Calculated properties

When the reaction HfCl4 → HfCl3* + Cl* (dissociative adsorption) on bare a-HfO2 (1.19 nm² cell) is calculated with transition-state theory on RPBE//r2SCAN+rVV10 (remark: r2SCAN+rVV10 missed its lab check on barriers; a higher saddle may lie on the way; a lower path may exist; one patch of a glass that a learned potential made), the log10 of the rate constant of crossing the barrier in s⁻¹ (from the adsorbed state, 100 °C) is -5.8, the log10 of the rate constant of crossing the barrier in s⁻¹ (from the adsorbed state, 200 °C) is -2.0, the log10 of the rate constant of crossing the barrier in s⁻¹ (from the adsorbed state, 300 °C) is 0.6 and the log10 of the rate constant of crossing the barrier in s⁻¹ (from the adsorbed state, 400 °C) is 2.3.
We ran transition-state theory on HSE06-D3(BJ)//r2SCAN+rVV10 with a ωB97M-V cluster correction on the reaction I* + H* → HI(g) (recombinative desorption) at the two atoms of one dimer (Ge-I and Ge-H) on Si(001) 2x1 (rest of the surface covered with Cl) (2.36 nm² cell) (remark: r2SCAN+rVV10 missed its lab check on barriers; the products lie above the transition state) and found that its log10 of the rate constant of crossing the barrier in s⁻¹ (400 °C) is -0.2, its log10 of the rate constant of crossing the barrier in s⁻¹ (600 °C) is 2.9, its log10 of the rate constant of crossing the barrier in s⁻¹ (800 °C) is 4.9 and its log10 of the rate constant of crossing the barrier in s⁻¹ (1000 °C) is 6.3.
When the ligand transfer F* + AlCl(CH3)2 → Cl* + AlF(CH3)2, which hands Cl to the added Zr atom (originally bonded to 6 F; already with 2 Cl in place of as many F) on β-ZrF4(100) with one extra ZrF4 unit (1.54 nm² cell) is calculated with transition-state theory on r2SCAN+rVV10 (remark: this method missed its lab check on barriers; a higher saddle may lie on the way; a lower path may exist; the barrier may be largely the molecule's release from another site; the products lie above the transition state), the log10 of the rate constant of crossing the barrier in s⁻¹ (from the adsorbed state, 150 °C) is -2.4, the log10 of the rate constant of crossing the barrier in s⁻¹ (from the adsorbed state, 250 °C) is 0.5 and the log10 of the rate constant of crossing the barrier in s⁻¹ (from the adsorbed state, 350 °C) is 2.4.
We ran transition-state theory on RPBE//r2SCAN+rVV10 on the reaction SiH2Cl2 → SiH2Cl* + Cl* (dissociative adsorption) on TiN(100) clean surface (1.16 nm² cell) (remark: r2SCAN+rVV10 missed its lab check on barriers; its electronic state is in doubt) and found that its log10 of the rate constant of crossing the barrier in s⁻¹ (from the adsorbed state, 100 °C) is 10.0, its log10 of the rate constant of crossing the barrier in s⁻¹ (from the adsorbed state, 200 °C) is 10.7, its log10 of the rate constant of crossing the barrier in s⁻¹ (from the adsorbed state, 300 °C) is 11.3 and its log10 of the rate constant of crossing the barrier in s⁻¹ (from the adsorbed state, 400 °C) is 11.6.
When the reaction WCl5 → WCl4* + Cl* (dissociative adsorption) on unpassivated Cu(110) surface (1.08 nm² cell) is calculated with transition-state theory on r2SCAN+rVV10 (remark: this method missed its lab check on barriers), the log10 of the rate constant of crossing the barrier in s⁻¹ (from the adsorbed state, 100 °C) is 10.4, the log10 of the rate constant of crossing the barrier in s⁻¹ (from the adsorbed state, 200 °C) is 10.9, the log10 of the rate constant of crossing the barrier in s⁻¹ (from the adsorbed state, 300 °C) is 11.2 and the log10 of the rate constant of crossing the barrier in s⁻¹ (from the adsorbed state, 400 °C) is 11.4.
We ran transition-state theory on HSE06-D3(BJ)//r2SCAN+rVV10 on the etch step (*Ge)Ge(OH)3 + H2O(g) + NH3(g) → *GeH + Ge(OH)4(g) + NH3(g) (H2O breaking the last Ge-Ge back bond, with NH3 as the proton's relay; once the site has reacted with 2 H2O) on (111) surface of germanium with every outermost atom terminated by a single hydrogen atom (1.25 nm² cell) (remark: r2SCAN+rVV10 missed its lab check on barriers) and found that its log10 of the rate constant of crossing the barrier in s⁻¹ (from the adsorbed state, 25 °C) is -6.9, its log10 of the rate constant of crossing the barrier in s⁻¹ (from the adsorbed state, 250 °C) is 0.9 and its log10 of the rate constant of crossing the barrier in s⁻¹ (from the adsorbed state, 600 °C) is 5.0.
We ran transition-state theory on HSE06-D3(BJ)//r2SCAN+rVV10 on the reaction Al(CH3)3(g) + NH2* → NH(Al(CH3)2)* + CH4(g) (exchange with a surface group; the two bonds swap partners) at a surface In atom on otherwise clean InN(10-10) (a neighbouring N bears H, 1.61 nm² cell) (remark: not checked against measurements; the surface rearranged as it relaxed) and found that its log10 of the rate constant of crossing the barrier in s⁻¹ (from the adsorbed state, 400 °C) is 1.7, its log10 of the rate constant of crossing the barrier in s⁻¹ (from the adsorbed state, 550 °C) is 3.8 and its log10 of the rate constant of crossing the barrier in s⁻¹ (from the adsorbed state, 700 °C) is 5.2.
We ran transition-state theory on rev-vdW-DF2//r2SCAN+rVV10 on the reaction N-H* + N-Ta(NMe2)4* → (N)2Ta(NMe2)3* + HNMe2 (later ligand exchange; following N-H* + Ta(NMe2)5 → N-Ta(NMe2)4* + HNMe2; the grafted Ta is bonded to one NH of the surface) on β-Si3N4(0001) with respective NH2 and NH surface densities of 6.0 and 6.0 nm⁻² (1.50 nm² cell) (remark: r2SCAN+rVV10 missed its lab check on barriers; may be largely strain) and found that its log10 of the rate constant of crossing the barrier in s⁻¹ (100 °C) is -4.8, its log10 of the rate constant of crossing the barrier in s⁻¹ (200 °C) is -1.1, its log10 of the rate constant of crossing the barrier in s⁻¹ (300 °C) is 1.4 and its log10 of the rate constant of crossing the barrier in s⁻¹ (400 °C) is 3.1.
We ran transition-state theory on HSE06-D3(BJ)//r2SCAN+rVV10 on the reaction O-H* + Si2Cl6 → O-Si(SiCl3)Cl2* + HCl (first ligand exchange; SiCl3 = trichlorosilyl) on amorphous Al2O3 with 7.2 OH per nm² (1.11 nm² cell) (remark: r2SCAN+rVV10 missed its lab check on barriers; a higher saddle may lie on the way; one patch of a glass that a learned potential made; other bonds change too) and found that its log10 of the rate constant of crossing the barrier in s⁻¹ (from the adsorbed state, 100 °C) is 11.0, its log10 of the rate constant of crossing the barrier in s⁻¹ (from the adsorbed state, 200 °C) is 11.3, its log10 of the rate constant of crossing the barrier in s⁻¹ (from the adsorbed state, 300 °C) is 11.6 and its log10 of the rate constant of crossing the barrier in s⁻¹ (from the adsorbed state, 400 °C) is 11.7.
When the reaction Sb(CH3)3(g) → Sb(CH3)2* + CH3* (dissociative adsorption; Sb(CH3)2 goes to the P atom and CH3 to the In atom) at two top atoms that face each other across a trough (bare In and bare P) on clean InP(110) surface (1.47 nm² cell) is calculated with transition-state theory on r2SCAN+rVV10 (remark: this method missed its lab check on barriers), the log10 of the rate constant of crossing the barrier in s⁻¹ (from the adsorbed state, 400 °C) is 4.0, the log10 of the rate constant of crossing the barrier in s⁻¹ (from the adsorbed state, 550 °C) is 5.6 and the log10 of the rate constant of crossing the barrier in s⁻¹ (from the adsorbed state, 700 °C) is 6.6.
When the etch step (*CH2)SiF2(CH3) + HF(g) + H2O(g) → *CH3 + H2O(g) + SiF3(CH3)(g) (HF breaking the last Si-C back bond, with H2O as the proton's relay) on OH-terminated α-cristobalite SiO2(101) (4.9 single silanols/nm²) (1.63 nm² cell) is calculated with transition-state theory on ωB97M-V//r2SCAN+rVV10 with a CCSD(T) cluster correction (remark: r2SCAN+rVV10 missed its lab check on barriers), the log10 of the rate constant of crossing the barrier in s⁻¹ (from the adsorbed state, 25 °C) is -23.8, the log10 of the rate constant of crossing the barrier in s⁻¹ (from the adsorbed state, 250 °C) is -8.5 and the log10 of the rate constant of crossing the barrier in s⁻¹ (from the adsorbed state, 600 °C) is -0.3.
When the reaction WF6 → WF5* + F* (dissociative adsorption) on bare monoclinic WO3(001) (1.08 nm² cell) is calculated with transition-state theory on HSE06-D3(BJ)//r2SCAN+rVV10 (remark: r2SCAN+rVV10 missed its lab check on barriers), the log10 of the rate constant of crossing the barrier in s⁻¹ (from the adsorbed state, 300 °C) is 4.4 and the log10 of the rate constant of crossing the barrier in s⁻¹ (from the adsorbed state, 400 °C) is 5.4.
We ran transition-state theory on r2SCAN+rVV10 on the reaction Si-H* + AlMe2Cl → Si-Me* + AlHMeCl (ligand's swap with surface hydrogen) on Si(100)-(2×1):H (one H per dimer atom) (1.18 nm² cell) (remark: not checked against measurements) and found that its log10 of the rate constant of crossing the barrier in s⁻¹ (from the adsorbed state, 300 °C) is 1.7 and its log10 of the rate constant of crossing the barrier in s⁻¹ (from the adsorbed state, 400 °C) is 3.1.
When the reaction O-H* + SiCl4 → O-SiCl3* + HCl (first ligand exchange) on a-InGaZnO4 slab with a surface OH concentration of 6.9 per nm² (1.16 nm² cell) is calculated with transition-state theory on r2SCAN+rVV10 (remark: this method missed its lab check on barriers; a higher saddle may lie on the way; one patch of a glass that a learned potential made), the log10 of the rate constant of crossing the barrier in s⁻¹ (from the adsorbed state, 400 °C) is 7.3.
We ran transition-state theory on ωB97M-V//r2SCAN+rVV10 on the reaction CH3* + H* → CH4(g) (recombinative desorption) at two bonded surface atoms (Ga-CH3 and As-H) on otherwise clean GaAs(110), strained by +1.5% in its plane (1.39 nm² cell) (remark: r2SCAN+rVV10 missed its lab check on barriers; a higher saddle may lie on the way) and found that its log10 of the rate constant of crossing the barrier in s⁻¹ (400 °C) is -0.3, its log10 of the rate constant of crossing the barrier in s⁻¹ (550 °C) is 2.2 and its log10 of the rate constant of crossing the barrier in s⁻¹ (700 °C) is 3.9.
When the reaction PH2* → PH* + H* (decomposition of an adsorbed fragment; the group's H moves to a surface Al atom that is two bonds from its site, and its P atom bonds to a surface As atom that is three or more bonds from its site) at two bonded surface atoms (Al-PH2 and As-H) on otherwise clean AlAs(110) (1.36 nm² cell) is calculated with transition-state theory on rev-vdW-DF2//r2SCAN+rVV10 (remark: r2SCAN+rVV10 missed its lab check on barriers; a lower path may exist), the log10 of the rate constant of crossing the barrier in s⁻¹ (400 °C) is 1.6, the log10 of the rate constant of crossing the barrier in s⁻¹ (550 °C) is 3.5 and the log10 of the rate constant of crossing the barrier in s⁻¹ (700 °C) is 4.8.
We ran transition-state theory on r2SCAN+rVV10 on the reaction C2H5* → H* + C2H4(g) (β-hydride elimination; the group's β H atom goes to a surface Sb atom that is three or more bonds from its site) at two bonded surface atoms (In-C2H5 and bare Sb) on otherwise unpassivated InSb(110) surface (1.80 nm² cell) (remark: not checked against measurements; the products lie above the transition state) and found that its log10 of the rate constant of crossing the barrier in s⁻¹ (from the start of the path, 300 °C) is 0.1, its log10 of the rate constant of crossing the barrier in s⁻¹ (from the start of the path, 400 °C) is 2.0 and its log10 of the rate constant of crossing the barrier in s⁻¹ (from the start of the path, 500 °C) is 3.4.
We ran transition-state theory on HSE06-D3(BJ)//r2SCAN+rVV10 with a ωB97M-V cluster correction on the reaction I* + H* → HI(g) (recombinative desorption) at two bonded surface atoms (Ge-I and Sn-H) on otherwise H-covered Ge(110) (1.36 nm² cell) (remark: r2SCAN+rVV10 missed its lab check on barriers; the products lie above the transition state) and found that its log10 of the rate constant of crossing the barrier in s⁻¹ (300 °C) is -2.9, its log10 of the rate constant of crossing the barrier in s⁻¹ (400 °C) is -0.5 and its log10 of the rate constant of crossing the barrier in s⁻¹ (500 °C) is 1.3.
When the ligand transfer F* + SiHCl(CH3)2 → Cl* + SiHF(CH3)2, which hands Cl to a top In atom (originally bonded to 3 O and 3 F) on fluorinated (111)-oriented slab of bixbyite In2O3 with 3.4 × 10¹⁴ fluorine atoms per cm² (1.78 nm² cell) is calculated with transition-state theory on r2SCAN+rVV10 (remark: this method missed its lab check on barriers; the reagent may bind far more strongly at the surface's O), the log10 of the rate constant of crossing the barrier in s⁻¹ (from the adsorbed state, 150 °C) is 2.4, the log10 of the rate constant of crossing the barrier in s⁻¹ (from the adsorbed state, 250 °C) is 4.3 and the log10 of the rate constant of crossing the barrier in s⁻¹ (from the adsorbed state, 350 °C) is 5.5.
We ran transition-state theory on r2SCAN+rVV10 on the reaction O-AlMe2* + H2O → O-AlMe(OH)* + CH4 (co-reactant's ligand exchange; following O-H* + AlMe3 → O-AlMe2* + CH4; the grafted Al is bonded to one O and one OH of the surface) on amorphous Ta2O5 with 4.7 OH per nm² (1.27 nm² cell) (remark: this method missed its lab check on barriers; a lower path may exist; one patch of a glass that a learned potential made) and found that its log10 of the rate constant of crossing the barrier in s⁻¹ (from the adsorbed state, 400 °C) is 5.1.
We ran transition-state theory on ωB97M-V//r2SCAN+rVV10 on the ligand transfer F* + AlCl(CH3)2 → Cl* + AlF(CH3)2, which hands Cl to the added Al atom (originally bonded to 5 F) on α-AlF3(01-12) with one added AlF3 unit (1.92 nm² cell) (remark: r2SCAN+rVV10 missed its lab check on barriers; a higher saddle may lie on the way; a more strongly bound state lies off this path; the barrier may be largely the molecule's release from another site; the products lie above the transition state) and found that its log10 of the rate constant of crossing the barrier in s⁻¹ (from the adsorbed state, 150 °C) is -7.5, its log10 of the rate constant of crossing the barrier in s⁻¹ (from the adsorbed state, 250 °C) is -3.4 and its log10 of the rate constant of crossing the barrier in s⁻¹ (from the adsorbed state, 350 °C) is -0.5.
We ran transition-state theory on RPBE//r2SCAN+rVV10 on the reaction AlMe* → Al* + Me* (further dissociation; following AlMe3 → AlMe2* + Me* and then AlMe2* → AlMe* + Me*; the grafted Al is bonded to three Co of the surface) on unpassivated Co(0001) surface (0.84 nm² cell) (remark: not checked against measurements) and found that its log10 of the rate constant of crossing the barrier in s⁻¹ (100 °C) is -9.8, its log10 of the rate constant of crossing the barrier in s⁻¹ (200 °C) is -5.2, its log10 of the rate constant of crossing the barrier in s⁻¹ (300 °C) is -2.2 and its log10 of the rate constant of crossing the barrier in s⁻¹ (400 °C) is -0.1.
We ran transition-state theory on rev-vdW-DF2//r2SCAN+rVV10 on the reaction O-Zr(NMe2)3* + H2O → O-Zr(NMe2)2(OH)* + HNMe2 (co-reactant's ligand exchange; following O-H* + Zr(NMe2)4 → O-Zr(NMe2)3* + HNMe2; the grafted Zr is bonded to two O and one OH of the surface) on hydroxylated monoclinic ZrO2(001) surface bearing 7.5 bridging OH per nm² (1.07 nm² cell) (remark: r2SCAN+rVV10 missed its lab check on barriers; a higher saddle may lie on the way; a lower path may exist; the barrier may be largely the molecule's release from another site) and found that its log10 of the rate constant of crossing the barrier in s⁻¹ (from the adsorbed state, 300 °C) is 7.2 and its log10 of the rate constant of crossing the barrier in s⁻¹ (from the adsorbed state, 400 °C) is 8.0.
We ran transition-state theory on HSE06-D3(BJ)//r2SCAN+rVV10 on the reaction SiH3* → SiH2* + H* (decomposition of an adsorbed fragment; the group's H moves to a surface C atom that is bonded to its site) at the two atoms of one dimer (C-SiH3 and bare C) on otherwise H-covered diamond(001)-2×1 (1.01 nm² cell) (remark: r2SCAN+rVV10 missed its lab check on barriers) and found that its log10 of the rate constant of crossing the barrier in s⁻¹ (700 °C) is 8.1, its log10 of the rate constant of crossing the barrier in s⁻¹ (900 °C) is 8.9 and its log10 of the rate constant of crossing the barrier in s⁻¹ (1100 °C) is 9.5.
We ran transition-state theory on ωB97M-V//r2SCAN+rVV10 on the ligand transfer F* + Hacac → acac* + HF, which hands acac to a top Hf atom (originally bonded to 6 F) on HfF4(-111) surface (1.78 nm² cell) (remark: r2SCAN+rVV10 missed its lab check on barriers) and found that its log10 of the rate constant of crossing the barrier in s⁻¹ (from the adsorbed state, 150 °C) is 2.6, its log10 of the rate constant of crossing the barrier in s⁻¹ (from the adsorbed state, 250 °C) is 4.5 and its log10 of the rate constant of crossing the barrier in s⁻¹ (from the adsorbed state, 350 °C) is 5.7.
We ran transition-state theory on rev-vdW-DF2//r2SCAN+rVV10 on the etch step *W + *I → WI(g) (the W is an adatom, and takes I from the terrace) on W(110) + 0.9 I nm⁻² (terrace) (1.13 nm² cell) (remark: not checked against measurements; a higher saddle may lie on the way; the products lie above the transition state; the saddle may be that of another motion) and found that its log10 of the rate constant of crossing the barrier in s⁻¹ (25 °C) is 1.1, its log10 of the rate constant of crossing the barrier in s⁻¹ (250 °C) is 6.0 and its log10 of the rate constant of crossing the barrier in s⁻¹ (600 °C) is 8.6.
When the reaction SiH3* → SiH2* + H* (decomposition of an adsorbed fragment; the group's H moves to a surface Ga atom that is two bonds from its site, and its Si atom bonds to a surface Sb atom that is bonded to its site) at two bonded surface atoms (Ga-SiH3 and Sb-H) on otherwise unpassivated GaSb(110) surface (1.58 nm² cell) is calculated with transition-state theory on RPBE//r2SCAN+rVV10 (remark: r2SCAN+rVV10 missed its lab check on barriers), the log10 of the rate constant of crossing the barrier in s⁻¹ (400 °C) is 1.8, the log10 of the rate constant of crossing the barrier in s⁻¹ (550 °C) is 3.7 and the log10 of the rate constant of crossing the barrier in s⁻¹ (700 °C) is 5.0.